Computed values

formula  method  remark  result
bismuth oxyfluoride (001) deposited on barium stannate (100)  r²SCAN+rVV10 with HSE06 band edges  -  hole barrier from BiOF into BaSnO₃ -1.25 eV; electron barrier from BaSnO₃ into BiOF 0.371 eV
gadolinium titanate (100) deposited on strontium oxide (100)  r²SCAN+rVV10 with HSE06 band edges  4f levels left out  hole barrier from Gd₂Ti₂O₇ into SrO -0.680 eV; electron barrier from SrO into Gd₂Ti₂O₇ -0.964 eV
Pm-3m KZnF3(100) on Pm-3m BaSnO3(110), fit 3  r²SCAN+rVV10 with HSE06 band edges  -  hole barrier from KZnF₃ into BaSnO₃ -1.47 eV; electron barrier from BaSnO₃ into KZnF₃ 2.32 eV
Cc Ga2Se3(010) on F-43m TbNiSb(110)  r²SCAN+rVV10 with HSE06 band edges  4f levels left out  hole barrier from Ga₂Se₃ into TbNiSb -1.06 eV; electron barrier from TbNiSb into Ga₂Se₃ 0.547 eV